First-principles data

KScTi2O6 in P4/mmm was studied in DFT (r2SCAN), where its hole conductivity effective mass (directional harmonic mean) equals 1.399 mₑ.